Calculated properties

According to HSE06, a germanium–hafnium defect pair (GeAl–HfAl) in α-aluminum(III) oxide in R-3c, #167 (charge -1, spin 1/2, about C3 symmetry, nucleus: O with 3 Al at 1.81 to 1.91 Å and 1 Ge at 2.01 Å, 2.01 Å from the atom with the most spin, mean of 3 alike) has an isotropic part of the ¹⁷O hyperfine tensor of -44.9 MHz, a ¹⁷O anisotropic HFCC A<sub>aniso</sub> (A∥ = A<sub>iso</sub> + 2A_aniso) of -10.2 MHz, an oxygen-17 quadrupole coupling constant (QCC) of -1.97 MHz, an asymmetry parameter of the electric-field-gradient (EFG) tensor of 0.85, a Voronoi spin population of the atom of 0.064 electrons and a s-orbital spin population in the atom's PAW sphere of 0.005 electrons.
According to DD-PBE0 on HSE06 geometries, an aluminum–nitrogen defect pair (AlZr–NO) in hafnium zirconate in Pc, #7 (polar orthorhombic phase, Hf and Zr in alternate (001) planes, charge +1, spin 1/2, on the O site with 1 Hf and 2 Zr at a mean 2.11 Å, about C1 symmetry, nucleus: Hf with 6 O at 2.03 to 2.20 Å and 1 N at 2.34 Å, 2.34 Å from the atom with the most spin) (remark: the isotropic part lacks core polarization) has an isotropic component of the ¹⁷⁷Hf hyperfine tensor of -15.2 MHz and a dipolar ¹⁷⁷Hf hyperfine coupling constant T (A∥ = a<sub>iso</sub> + 2T) of -0.63 MHz.
According to r²SCAN+rVV10//rev-vdW-DF2, the reaction Zr(cyclo[C(CH2)CHCHCHCH])(CH3O)(MeCp)(CH3)* → Zr(CH3O)(MeCp)(CH3)* + cyclo[C(CH2)CHCHCHCH]* on Al-terminated D023-ZrAl3(110) (remark: the same calculation in rev-vdW-DF2 missed its lab check; the saddle is mainly another motion than the bond's breaking) has a transition-state energy relative to the adsorbed reactant of 1.19 eV.
At the HSE06 ΔSCF on r²SCAN+rVV10 geometries level, a Co atom (bonded to 7 C, and to Ga of the surface) of intact adsorbed CoCp(CO)2 on GaAs(110) (clean surface) (adsorbed at a surface density of 0.74 × 10¹⁴ per cm²) (remark: not checked against measurements; less sure, as electrons probably drifted into a level that the hole pulls down; less sure for a transition metal in a compound) shows a core-level Co 2p3/2 binding-energy shift relative to Co bonded to 7 C in gaseous CoCp(CO)2 of -0.47 eV.
At the RPBE on r²SCAN geometries level, vacancy-assisted tin migration in cubic titanium(III) nitride in Fm-3m, #225 (substituting for N, as a complex with a vacant N site) (remark: the same calculation in r2SCAN missed its lab check) shows a diffusion activation energy at constant vacancy concentration of 2.46 eV.
At the RPBE on rescaled r²SCAN geometries level, a freestanding 4.71 nm thick membrane with (010) surface orientation, made of orthorhombic zirconium disilicide in Cmcm, #63 (31 atomic planes, Si termination top and bottom, bulk-truncated d<sub>12</sub>(Si–Zr) = 2.14 Å, 300 K, I ∥ [100]) (remark: not checked against measurements) shows a ballistic conductance per unit width for a Fermi level shift of -0.2 eV of 19.0 G₀/nm, a ballistic conductance per unit width for a Fermi level shift of -0.1 eV of 19.2 G₀/nm, a ballistic conductance per unit width for a Fermi level shift of +0.1 eV of 22.0 G₀/nm and a ballistic conductance per unit width for a Fermi level shift of +0.2 eV of 25.1 G₀/nm.
At the r²SCAN+rVV10 level, reconstructed α-cristobalite SiO<sub>2</sub>(101) bearing NH<sub>2</sub>, after adsorption of 3.7 HF/nm² (surface unit cell of 1.63 nm²) (remark: the surface is metastable, as it has a lower form) shows a mean Bader charge of added F bonded to 1 Si of -0.87 e and a ⟨d(F–Si)⟩ for added F bonded to 1 Si of 1.616 angstrom.
According to LAK on r²SCAN geometries, an In atom (bonded to 5 O; 3.89 Å from the defect) at interstitial H (charge -1; as H on metal; nearest metals In at 1.9 Å, In at 2.0 Å, Zn at 2.9 Å, In at 3.1 Å and In at 3.1 Å) in amorphous In-Zn oxide (In:Zn = 2:1) (remark: such values missed their lab check, which had only other elements; a learned potential made the glass; usually not the lowest form at this charge) has a quadrupole coupling constant C_Q of ¹¹⁵In of 237 MHz.